First-principles data

Compound  Space group  System  Functional  Remark  Result
O8Si3Ti  R3m  under uniaxial strain of -1.5% in the [1-100] direction  rigid-ion Morse (force field)  -  energy relative to the unstrained cell -7.697 meV/atom; uniaxial stress, positive in tension 1.825 GPa
As3Nb2P5W2  Cm  under uniaxial strain of -2% in the [010] direction  PET-OMat-S (machine-learned potential)  -  energy relative to the unstrained cell 3.404 meV/atom; uniaxial stress, positive in tension -3.276 GPa
Hg3Zn3S5Se  P3m1  +2% biaxial strain in the (0001) plane  MACE-MPA-0+D3(BJ) (machine-learned potential)  -  energy relative to the unstrained cell 5.343 meV/atom; mean in-plane stress, positive in tension 1.809 GPa
MnTa2V  P2/m  -2% isotropic strain within the (001) plane  DFT (LDA)  doubtful  energy relative to the unstrained cell 10.90 meV/atom
C5PbSi4  R3m  -1.2% isotropic strain within the (0001) plane  PET-OMat-S (machine-learned potential)  -  energy relative to the unstrained cell 4.525 meV/atom; mean in-plane stress, positive in tension -5.191 GPa
MgCdZn2O4  Cm  +3% uniaxial strain along [010], other dimensions held  PET-OMat-S (machine-learned potential)  -  energy relative to the unstrained cell 5.804 meV/atom; uniaxial stress, positive in tension 4.521 GPa
AlAs5In4  Cm  under uniaxial strain of -1.5% in the [010] direction  PET-OMAD-S (machine-learned potential)  -  energy relative to the unstrained cell 1.320 meV/atom; uniaxial stress, positive in tension -1.073 GPa
InO9P3  Cc  -0.8% isotropic strain within the (001) plane  SevenNet-0 (machine-learned potential)  -  energy relative to the unstrained cell 0.598 meV/atom; mean in-plane stress, positive in tension -0.864 GPa
orthorhombic GeNi  -  under uniaxial strain of +1.6% in the [100] direction  CHGNet 0.3.0 (machine-learned potential)  -  energy relative to the unstrained cell 0.602 meV/atom; uniaxial stress, positive in tension 0.916 GPa
HfTi7N8  P2/m  -1.5% biaxial strain in the (100) plane, other dimensions held  PET-OMAD-S (machine-learned potential)  -  energy relative to the unstrained cell 9.300 meV/atom; mean in-plane stress, positive in tension -10.78 GPa
Al2AsP  P3m1  -1% isotropic strain within the (0001) plane  GFN1-xTB (tight binding)  -  energy relative to the unstrained cell 2.028 meV/atom; mean in-plane stress, positive in tension -1.532 GPa
Ag5CuSn2  Pmm2  under uniaxial strain of +3% in the [100] direction  DFT (r2SCAN)  doubtful  energy relative to the unstrained cell 3.312 meV/atom
Co8IrTa2Ti  Cm  +2% biaxial strain in (001), no Poisson relaxation  PET-OMat-S (machine-learned potential)  -  energy relative to the unstrained cell 14.69 meV/atom; mean in-plane stress, positive in tension 9.412 GPa
Al3Cu  R-3m  +1% isotropic strain within the (11-20) plane  PET-OMat-S (machine-learned potential)  -  energy relative to the unstrained cell 1.087 meV/atom; mean in-plane stress, positive in tension 1.240 GPa
NdIr3B2  P6/mmm  -2.4% uniaxial strain along [11-20]  MACE-MPA-0 (machine-learned potential)  -  energy relative to the unstrained cell 8.596 meV/atom; uniaxial stress, positive in tension -8.432 GPa
h-BN  P63/mmc  -0.75% biaxial strain in the (0001) plane  DFT (LDA)  -  energy relative to the unstrained cell 3.652 meV/atom; mean in-plane stress, positive in tension -8.831 GPa